With r2SCAN meta-GGA, we obtain for the (100) surface plane of Fe₃PdNi₆ (P2₁/m) (12.6 Å thick film) a surface energy γ of 2.2 J m-2. Calculations on the (100) surface plane of LaY₂In (I4̄m2) (9.5 Å thick film) with r2SCAN meta-GGA yield a surface energy γ of 0.9 J m-2. With HSE06 hybrid DFT, we obtain for the (010) surface of La2NiTiO6 (P21/c) (11.1 Å film) a surface energy γ of 1.1 J m-2. With DFT-LDA, we obtain for the (101̄0) surface plane of Ca₃STe₂ (P6₃/mmc) (7.3 Å thick film) (remark: doubtful: it includes the strain energy of another functional's geometry) a surface energy γ of 0.9 J m-2. With PET-OMat-S (machine-learned potential), we obtain for the (100) surface of Fe4Pt2Pd2Ni (C2/m) (21.5 Å film) a surface energy γ of 1.9 J m-2. With vdW-DF-C09, we obtain for the (101) surface plane of Hf₅MoRu₄ (P4/mmm) (6.3 Å thick film) (remark: doubtful: it includes the strain energy of another functional's geometry) a surface energy γ of 3.3 J m-2. With PET-OMAD-S+D3(BJ) (machine-learned potential), we obtain for the (001) surface plane of InSnI₃ (C2/m) (11.6 Å thick film) a surface energy γ of 0.3 J m-2. Calculations on the (112̄0) surface plane of RhAl₃ (P6₃/mmc) (6.4 Å thick film) with PET-OMAD-S (machine-learned potential) yield a surface energy γ of 1.3 J m-2. With MACE-MPA-0 (machine-learned potential), we obtain for the (010) surface plane of In₂Al₃PAs₄ (Cm) (8.2 Å thick film) a surface energy γ of 0.5 J m-2. With GGA-PBEsol, we obtain for the (100) surface plane of YZrAs (P4/nmm) (6.1 Å thick film) a surface energy γ of 1.6 J m-2. With r2SCAN meta-GGA, we obtain for the (100) surface of TlNiO3 (Pnma) (8.0 Å film) a surface energy γ of 1.1 J m-2. With SevenNet-l3i5 (machine-learned potential), we obtain for the (101̄0) surface plane of Zr₃MnAl₃Si₂ (P6̄2m) (5.7 Å thick film) a surface energy γ of 1.8 J m-2. Calculations on the (100) surface of InBiS2 (P21/m) (12.5 Å film) with DFT-LDA (remark: doubtful: it includes the strain energy of another functional's geometry) yield a surface energy γ of 0.4 J m-2. Calculations on the (001) surface plane of LiBeN (P2₁/c) (4.7 Å thick film) with HSE06 hybrid DFT yield a surface energy γ of 2.6 J m-2. With GGA-PBEsol, we obtain for the (10-10) surface of YAgAl (P-62m) (12.4 Å film) a surface energy γ of 1.4 J m-2. With PET-OMat-S (machine-learned potential), we obtain for the (100) surface plane of ZrTa₂N (P4/nmm) (9.9 Å thick film) a surface energy γ of 2.3 J m-2. With GGA-PBEsol, we obtain for the (101̄0) surface plane of RuCoNi₂ (R3̄m) (5.9 Å thick film) a surface energy γ of 2.8 J m-2. With r2SCAN meta-GGA, we obtain for the (110) surface of CrMnAl2 (P4mm) (8.2 Å film) a surface energy γ of 2.0 J m-2. With r2SCAN meta-GGA, we obtain for the (100) surface plane of Ni₄GeSi (Pmn2₁) (3.7 Å thick film) (remark: doubtful: it includes the strain energy of another functional's geometry) a surface energy γ of 1.9 J m-2. With HSE12s, we obtain for the (100) surface plane of CsK₂Au₂ (Cmc2₁) (10.3 Å thick film) (remark: doubtful: it includes the strain energy of another functional's geometry) a surface energy γ of 0.2 J m-2. With r2SCAN+D4, we obtain for the (100) surface plane of Au₃Al₂ (Pnma) (11.9 Å thick film) a surface energy γ of 1.5 J m-2. With r2SCAN meta-GGA, we obtain for the (10-11) surface of Co3Cu2 (R-3m) (8.5 Å film) a surface energy γ of 2.3 J m-2. Calculations on the (010) surface plane of GaAl₃P₂Sb₂ (Cm) (6.2 Å thick film) with SevenNet-l3i5+D3(BJ) (machine-learned potential) yield a surface energy γ of 0.8 J m-2. Calculations on the (100) surface plane of YNiGe₃ (Cmmm) (8.1 Å thick film) with HISS (remark: doubtful: it includes the strain energy of another functional's geometry) yield a surface energy γ of 1.3 J m-2. Calculations on the (110) surface plane of SrCa₂Al (P4/mmm) (8.0 Å thick film) with HSE06 hybrid DFT (remark: doubtful: it includes the strain energy of another functional's geometry) yield a surface energy γ of 0.5 J m-2. Calculations on the (100) surface of Cd5S2Se3 (C2) (14.2 Å film) with DFT-LDA (remark: doubtful: it includes the strain energy of another functional's geometry) yield a surface energy γ of 0.8 J m-2. Calculations on the (100) surface of WMo3C4 (Pmn21) (7.2 Å film) with HISS (remark: doubtful: it includes the strain energy of another functional's geometry) yield a surface energy γ of 4.1 J m-2. With GGA-PBEsol, we obtain for the (010) surface plane of FeCr₂Se₄ (C2/m) (3.6 Å thick film) a surface energy γ of 0.5 J m-2. Calculations on the (010) surface plane of Sc₆Sb₅Se (C2/m) (12.2 Å thick film) with PET-OMAD-S (machine-learned potential) yield a surface energy γ of 1.1 J m-2. With PET-OMAD-S (machine-learned potential), we obtain for the (110) surface plane of face-centered cubic Zr (4.7 Å thick film) a surface energy γ of 1.7 J m-2. In experiments on Zr (α (hcp), P63/mmc), the mean surface energy is 1.9 J/m². Calculations on the (11-20) surface of Ti2V2C3N (R-3m) (5.9 Å film) with SevenNet-l3i5 (machine-learned potential) yield a surface energy γ of 2.9 J m-2. Calculations on the (100) surface plane of CaPd₂In₇ (I4/mmm) (6.9 Å thick film) with GGA-PBEsol yield a surface energy γ of 0.8 J m-2.